First-principles data

## triclinic ruthenium tetraphosphide, neutral ruthenium-on-phosphorus antisite (site 1 of 6), 30-atom supercell, P-rich conditions
r²SCAN results
remark: doubtful: it includes the strain energy of another functional's geometry
energy of formation: 4.96 eV

## Ti2CN (Pmmn), (100) surface, 6.0 Å film
GGA-PBEsol results
surface energy: 3.51 J m⁻²

## Mg₂Cd₂HgTeSe₄ (C2)
vdW-DF-cx results
electron effective mass m*: 0.11 mₑ

## gallium selenide, neutral selenium-on-gallium antisite in a sheet, 64 atoms/cell
LDA results
calculated widest DOS gap near the Fermi level E_F: 0.744 eV
calculated HOMO-LUMO energy gap ΔE_HL: 0.195 eV

## BaSrTiSnO₆ (F4̄3m)
SevenNet-l3i5 (machine-learned potential) results
mean atomic volume: 13.5 Å3/atom

## cadmoselite (cadmium selenide), (101̄0) slab, film thickness 7.6 Å
r²SCAN results
conduction band minimum below the vacuum level: 4.28 eV
observed: CdSe (hexagonal, P63mc): electron affinity = 4.95 eV

## ThNi₂B₂C (I4/mmm), cobalt-on-nickel substitution, 1 of 10 replaced
GGA-PBEsol results
near-Fermi-level density of states (DOS, window half-width ≈ 0.4 eV): 0.502 states/eV per atom

## sodium copper selenide (NaCuSe) (P4/nmm), (100) slab, film thickness 10.1 Å
GGA-PBEsol results
conduction band minimum below the vacuum level: 3.44 eV